Compound  Space group  System  Method  Result
InGa₂AlO₆  Cm  (001) biaxial strain, ε = -0.8%  DFT-PBE  longest distance from Al to its first shell of neighbours 1.853 Å; strain normal to the (001) plane 0.630 %
Mn₂AlB₂ MAB phase  Cmmm  -  DFT-PBE  longest distance from Al to its first shell of neighbours 2.281 Å